Within r²SCAN + defect scattering theory, the Al self-interstitial (Al_i) in hexagonal Al3Ir (P63/mmc) (remark: not checked against measurements; the lattice has imaginary phonons in one or more functionals; may not be converged with the cell's size; a host atom left its site as it relaxed; may depend on the cell's size; spin-orbit coupling would change it; another form has nearly the same energy) is found to have a residual resistivity in the dilute limit (averaged over directions) of 62.3 μΩ cm per at.%, a residual resistivity in the dilute limit (along a) of 55.9 μΩ cm per at.% and a residual resistivity in the dilute limit (along c) of 75.2 μΩ cm per at.%.